Calculated properties

## orthorhombic SnF$_{4}$ (Ccce, no. 68)
r2SCAN+rVV10 results
calculated least direct gap: 4.13 eV
calculated band gap with spin-orbit coupling: 4.13 eV